We ran r2SCAN shifted to the HSE06 gap on Sr2CuO2F (R-3m) and found that its long-wavelength limit of the optical refractive index n_∞ is 1.78, its electronic contribution to the dielectric constant is 3.15, its real refractive index (589 nm) is 1.82, its long-wavelength birefringence is 0.079, its birefringence Δn at 589 nm is 0.096 and its ν_d is 24.